Computed values

compound; space group; case; method; remark; result
Sn4P7N; R3, rhombohedral; -; HSE06; doubtful: it includes the strain energy of another functional's geometry; heat of formation 0.13 eV/atom
In4IrCa; Pmma, orthorhombic; (001) surface, t_film = 7.4 Å; HSEsol; -; vacuum work function 3.57 eV
AuPd2Fe; P4/mmm, tetragonal; (110) surface, t_film = 3.9 Å; PBEsol+SOC; -; net magnetization 0.99 μB/atom
AuAsTe; Pca21, orthorhombic; neutral Au-on-As antisite, 24-atom supercell; r²SCAN+D3(BJ); -; "average outward displacement of the defect's nearest neighbors 0.040 Å; maximum atomic displacement in the host lattice 0.311 Å"
Sn2Pb3Se2Te3; R3m, rhombohedral; (11-20) surface, t_film = 8.8 Å; r²SCAN; -; electron affinity 3.64 eV
Al2Sr3As4; C2/c, monoclinic; -; r²SCAN; -; V/N 27.0 Å³ per atom
In2CuAgTe4; I-42m, tetragonal; (100) surface, t_film = 9.5 Å; LDA; -; electron affinity 4.82 eV
Zn5S3Se2; Imm2, orthorhombic; (010) surface, t_film = 9.7 Å; PBEsol; -; specific surface energy 0.54 J/m^2
Ta5CN4; P-6m2, hexagonal; F-on-N substitution (site 2 of 2), 1 out of 16; r²SCAN+SOC; -; near-Fermi-level density of states (DOS, window half-width ≈ 0.4 eV) 0.210 states/eV per atom
orthorhombic TaLaO4; -; Rh-on-Ta substitution, 12.5% Rh-doped; r²SCAN+rVV10; doubtful; calculated largest energy gap near the Fermi level 1.681 eV
Pd9NbHf2; P4/mmm, tetragonal; Mo-on-Hf substitution, 1 out of 4; PBEsol; -; substitution energy E_sub 3.48 eV
Ag2Au8Sc; -; thin (100)-oriented layer, thickness ≈ 14 Å, indices referred to the ordered cell, Cu substituted for the outermost Ag; HSE06; -; calculated bandgap 0.00 eV
Ir3Y5; Cc, monoclinic; neutral Ir-on-Y antisite (5-fold site), Y-rich limit, 32-atom supercell; r²SCAN; -; defect formation energy 3.77 eV
FrAlGe; P4/nmm; As substituting for Ge, 1 in 8; HSE06; doubtful: it includes the strain energy of another functional's geometry; substitution energy E_sub -1.01 eV
SnTiS4; P2221, orthorhombic; neutral S-on-Sn antisite, 24-atom supercell; PBEsol; -; "average outward displacement of the defect's nearest neighbors 0.448 Å; maximum atomic displacement in the host lattice 1.101 Å"
MoCo2; P63/mmc; -; PBEsol; without LO-TO splitting; highest Γ-point phonon frequency 422 cm^-1